DFT results

hybrid DFT (HSE06) predicts that the (11-20) surface plane of Co2Sb3 (R-3c, rhombohedral) (d_slab = 9.6 Å) has a computed band gap of 0.00 eV.
hybrid DFT (HSE06) predicts that Mg4HgSeTe4 (I-4) has a computed band gap of 2.47 eV.
HSE06+D3(BJ) predicts that a sheet of Nb2Se6Ti (C2/m, monoclinic) (thickness 1 layer) has a computed band gap of 0.00 eV.
hybrid DFT (HSE06) gives the (100) surface plane of HNaSb2Sr3 (Immm, orthorhombic) (d_slab = 7.1 Å) (remark: doubtful: the run may have ended in a false, metastable or unconverged electronic or spin state) a computed band gap of 0.00 eV.
SCAN+rVV10 gives the (100) surface plane of IrSrTi (P4/nmm, tetragonal) (d_slab = 4.3 Å) a computed band gap of 0.00 eV.
DFT-PBEsol predicts that a (110) film of LaZrPd2 (about 7 Å thick (on the ordered crystal's own axes), with Lu for the outermost La) has a computed band gap of 0.00 eV.
HSE06+D3 gives a sheet of BiBr4Te2 (P-1, triclinic) (2 monolayers) a computed band gap of 1.57 eV.
hybrid DFT (HSE06) predicts that Ge2Sn (Cmcm, orthorhombic) has a computed band gap of 0.00 eV.